Compound, System, Method, Remark, Result
reduced-density amorphous InGaZnO4 (ρ = 4.75 g cm⁻³), "O atom (bonded to 1 In, 1 Ga and 1 Zn; 2.89 Å from the defect) at an O vacancy (charge 0; the missing O was bonded to 2 In and 1 Ga; nearest metals In at 1.5 Å, Ga at 1.7 Å, Zn at 2.5 Å, In at 2.7 Å and Ga at 3.0 Å)", r²SCAN, such values missed their lab check; a learned potential made the glass; includes a lasting rearrangement of the glass, ¹⁷O quadrupole coupling constant (C_Q) -3.08 MHz; quadrupolar asymmetry parameter η_Q 0.82
a-InZnO (In:Zn = 1:1), "O atom (bonded to 3 In and 1 Zn; 3.02 Å from the defect) at interstitial H (charge -1; as a hydroxyl; nearest metals Zn at 2.5 Å, Zn at 2.5 Å, In at 2.6 Å, In at 2.9 Å and In at 3.1 Å)", HSE06 on r²SCAN geometries, "such values missed their lab check; a learned potential made the glass; it may ionize in a larger cell; metals trap two of the electrons, and in HSE06 such forms are almost never as stable as charge +1; includes a lasting rearrangement of the glass", ¹⁷O quadrupole coupling constant (C_Q) -2.11 MHz
a-InZnO (In:Zn = 2:1), "O atom (bonded to 4 In and 1 Zn; to 3 In and 1 Zn without the defect; 3.01 Å from the defect) at an O vacancy holding one H (charge +1; as H on metal; the missing O was bonded to 2 In and 1 Zn; nearest metals Zn at 1.8 Å, In at 2.1 Å, In at 2.6 Å, In at 3.7 Å and Zn at 3.8 Å)", LAK on r²SCAN geometries, "such values missed their lab check; a learned potential made the glass; includes a lasting rearrangement of the glass; the sign means little, as η is near 1", ¹⁷O quadrupole coupling constant (C_Q) 1.24 MHz
a-InGaO (In:Ga = 1:2), "O atom (bonded to 1 In and 2 Ga at 1.84 to 2.14 Å), defect-free quenched configuration #4", LAK on r²SCAN geometries, such values missed their lab check; a learned potential made the glass, ¹⁷O quadrupole coupling constant (C_Q) 4.94 MHz
a-InGaO (In:Ga = 3:1), "O atom (bonded to 3 In and 1 Ga; 3.23 Å from the defect) at an O vacancy holding one H (charge +1; as H on metal; the missing O was bonded to 4 In; nearest metals In at 2.2 Å, In at 2.3 Å, In at 2.3 Å, In at 2.4 Å and In at 3.6 Å)", r²SCAN, such values missed their lab check; a learned potential made the glass, ¹⁷O quadrupole coupling constant (C_Q) -1.87 MHz; quadrupolar asymmetry parameter η_Q 0.69
a-GaZnO (Ga:Zn = 1:2), "O atom (bonded to 1 Ga and 3 Zn; 3.43 Å from the defect) at interstitial H (charge +1; as a hydroxyl; nearest metals Zn at 2.3 Å, Zn at 2.5 Å, Ga at 2.6 Å, Zn at 2.8 Å and Zn at 2.9 Å)", HSE06 on r²SCAN geometries, such values missed their lab check; a learned potential made the glass, ¹⁷O quadrupole coupling constant (C_Q) -4.15 MHz
amorphous indium gallium zinc oxide with an atomic ratio of In:Ga:Zn = 3:1:1, "O atom (bonded to 2 In and 1 Ga; 2.63 Å from the defect) at an O vacancy holding two H (charge 0; as two H on metals; the missing O was bonded to 3 In and 1 Zn; nearest metals In at 2.1 Å, In at 2.1 Å, Zn at 2.3 Å, In at 2.5 Å and Zn at 2.9 Å)", LAK on r²SCAN geometries, "such values missed their lab check; a learned potential made the glass; the sign means little, as η is near 1", ¹⁷O quadrupole coupling constant (C_Q) 4.16 MHz
a-InZnO (In:Zn = 1:3), "O atom (bonded to 5 Zn; to 4 Zn without the defect; 2.71 Å from the defect) at an O vacancy (charge +2; the missing O was bonded to 4 Zn; nearest metals Zn at 1.5 Å, Zn at 1.9 Å, Zn at 2.8 Å, Zn at 2.9 Å and Zn at 3.0 Å)", r²SCAN, such values missed their lab check; a learned potential made the glass; includes a lasting rearrangement of the glass, ¹⁷O quadrupole coupling constant (C_Q) -3.05 MHz; quadrupolar asymmetry parameter η_Q 0.68
amorphous indium gallium zinc oxide with an atomic ratio of In:Ga:Zn = 2:1:3, "O atom (bonded to 1 In and 3 Zn; to 4 Zn without the defect; 2.99 Å from the defect) at an O vacancy holding one H (charge -1; as H on metal; the missing O was bonded to 1 Ga and 3 Zn; nearest metals Ga at 1.8 Å, Zn at 1.9 Å, Zn at 2.5 Å, Zn at 2.9 Å and Zn at 3.3 Å)", HSE06 on r²SCAN geometries, "such values missed their lab check; a learned potential made the glass; it may ionize in a larger cell; metals trap two of the electrons, and in HSE06 such forms are almost never as stable as charge +1", ¹⁷O quadrupole coupling constant (C_Q) -2.82 MHz
a-GaZnO (Ga:Zn = 2:1), "O atom (bonded to 1 Ga and 3 Zn; 3.98 Å from the defect) at interstitial H (charge +1; as a hydroxyl; nearest metals Zn at 2.4 Å, Ga at 2.4 Å, Ga at 2.6 Å, Zn at 2.6 Å and Ga at 2.8 Å)", r²SCAN, such values missed their lab check; a learned potential made the glass; includes a lasting rearrangement of the glass, ¹⁷O quadrupole coupling constant (C_Q) -1.40 MHz; quadrupolar asymmetry parameter η_Q 0.66
amorphous Ga2O3 (a-Ga2O3), "O atom (bonded to 3 Ga; 3.34 Å from the defect) at an O vacancy (charge +2; the missing O was bonded to 2 Ga; nearest metals Ga at 2.5 Å, Ga at 2.9 Å, Ga at 3.2 Å, Ga at 3.4 Å and Ga at 3.6 Å)", LAK on r²SCAN geometries, such values missed their lab check; a learned potential made the glass; includes a lasting rearrangement of the glass, ¹⁷O quadrupole coupling constant (C_Q) 5.36 MHz
amorphous indium gallium zinc oxide with an atomic ratio of In:Ga:Zn = 1:4:1, "O atom (bonded to 1 In and 3 Ga; 2.36 Å from the defect) at an O vacancy (charge 0; the missing O was bonded to 1 In, 1 Ga and 2 Zn; nearest metals Zn at 1.7 Å, In at 1.7 Å, Zn at 1.8 Å, Ga at 2.4 Å and Ga at 3.6 Å)", HSE06 on r²SCAN geometries, such values missed their lab check; a learned potential made the glass, ¹⁷O quadrupole coupling constant (C_Q) 4.22 MHz
amorphous In-Ga-Zn oxide (In:Ga:Zn = 1:2:1), "O atom (bonded to 1 In and 2 Ga; 2.84 Å from the defect) at an O vacancy with one H 3.9 Å away (charge -1; as H on metal; the missing O was bonded to 1 In, 2 Ga and 1 Zn; the metals nearest to the vacant site are Ga at 1.8 Å, In at 2.0 Å, In at 2.2 Å, Zn at 2.5 Å and In at 3.2 Å)", r²SCAN, "such values missed their lab check; a learned potential made the glass; the structure isn't a minimum in HSE06; metals trap two of the electrons, and in HSE06 such forms are almost never as stable as charge +1", ¹⁷O quadrupole coupling constant (C_Q) 4.94 MHz; quadrupolar asymmetry parameter η_Q 0.74
a-InGaO (In:Ga = 2:1), "O atom (bonded to 2 In and 1 Ga; 3.10 Å from the defect) at an O vacancy (charge +2; the missing O was bonded to 4 In; nearest metals In at 2.3 Å, In at 2.4 Å, In at 2.5 Å, In at 2.8 Å and In at 3.0 Å)", HSE06 on r²SCAN geometries, such values missed their lab check; a learned potential made the glass, ¹⁷O quadrupole coupling constant (C_Q) 5.94 MHz
a-GaZnO (Ga:Zn = 1:5), "O atom (of a hydroxyl; neighbours Zn at 1.99 Å (which has 4 O), Zn at 2.00 Å (5 O), Zn at 2.07 Å (5 O); H at 1.008 Å; 1.01 Å from the defect) at interstitial H (charge +1; as a hydroxyl; nearest metals Zn at 2.4 Å, Zn at 2.5 Å, Zn at 2.5 Å, Zn at 2.6 Å and Zn at 2.8 Å)", HSE06 on r²SCAN geometries, such values missed their lab check; a learned potential made the glass; includes a lasting rearrangement of the glass, ¹⁷O quadrupole coupling constant (C_Q) -3.91 MHz; quadrupolar asymmetry parameter η_Q 0.35
a-InGaO (In:Ga = 1:5), "O atom (bonded to 3 Ga; 3.70 Å from the defect) (the higher in coupling of 2 such) at an O vacancy holding one H (charge -1; as H on metal; the missing O was bonded to 4 Ga; nearest metals Ga at 1.4 Å, Ga at 1.8 Å, Ga at 2.3 Å, Ga at 2.5 Å and Ga at 3.3 Å)", LAK on r²SCAN geometries, "such values missed their lab check; a learned potential made the glass; it may ionize in a larger cell; metals trap two of the electrons, and in HSE06 such forms are almost never as stable as charge +1", ¹⁷O quadrupole coupling constant (C_Q) 5.38 MHz